Computed values

Calculations on Tm3Cu4Ge4 (No. 71) with GGA-PBE yield a D_calc of 9.17 g/cm^3, a decomposition energy ΔEd (compound minus competing phases) of -37 meV atom⁻¹ and a DOS at EF of 0.21 per eV per atom. With r2SCAN+rVV10, we obtain for Si2O3ClF (No. 31) a ΔEf of -2.83 eV per atom.